rVV10 predicts that triclinic C6H14N4O4Te2 (P-1) (at 2 GPa) has a calculated electronic band gap of 1.25 eV.

r2SCAN predicts that Cs2AuBi (Cmcm) (+3% biaxial strain in the (100) plane) has a directionally averaged hole effective mass (harmonic mean) of 1.277 m_e, an energy relative to the unstrained structure of 7.056 meV atom⁻¹ and an average in-plane stress (tensile positive) of 0.833 GPa.

optB88-vdW predicts that orthorhombic Ti3HfC4 (Cmmm) has a density of states N(E) averaged over approximately E_F ± 0.2 eV of 0.149 states/eV per atom.

r2SCAN predicts that orthorhombic CuAuSn8 (C222) (+1.6% biaxial strain in the (010) plane) has a mean atomic volume of 24.9 Å^3/atom.

HSEsol gives trigonal Pb4Sn2S3Te3 (P3m1) a calculated minimum vertical band gap of 0.569 eV.

SOGGA11-X predicts that antiperovskite Sr3SnO (Pm-3m) has a calculated minimum vertical band gap of 1.454 eV.

BLYP predicts that Ag4CuNiSn2 (Pm) (-1% uniaxial strain along [100]) (remark: doubtful: it relaxed to a cell whose proportions differ from the given one's by over 8%) has a mean atomic volume of 19.3 Å^3/atom.

PBEsol gives tetragonal Zn2SiTe4 (I-42m) a lowest zone-centre optic mode frequency (negative when imaginary) of 57.12 cm-1, an average electronic part of the relative permittivity of 9.810 and a static refractive index n(0) averaged over directions of 3.132.

HSE06 gives monoclinic AgFeBr2I2 (C2) a calculated density of 3.952 g/cm3, a mean nearest-neighbour (NN) spacing of 2.494 angstrom, a lattice parameter a of 9.052 angstrom, a length of lattice vector b of 11.45 angstrom, a lattice parameter c of 6.392 angstrom and a β (conventional cell) of 132.9 degrees.

HSE06 gives tetragonal Ca2Ni2O5 (P4/mmm) (+1.2% biaxial strain in the (110) plane) an energy relative to the unstrained structure of 3.049 meV atom⁻¹ and an average in-plane stress (tensile positive) of 3.682 GPa.

r²SCAN+rVV10 predicts that TiPdAu (I4mm) (-3% uniaxial strain along [110]) has a density of states N(E) averaged over approximately E_F ± 0.2 eV of 0.450 states/eV per atom and a Fermi velocity averaged over the Fermi surface of 4.185 10⁵ m/s.

PBEsol predicts that tetragonal WMoPd4 (P4/mmm) (+4.5% shear strain between [001] and [110]) has an optical reflectivity at a wavelength of 589 nm of 57.62 %, an optical constant n at 589 nm of 2.583, an extinction coefficient at 589 nm of 3.397, an optical constant n at 193 nm of 0.992 and an extinction coefficient at 193 nm of 2.272.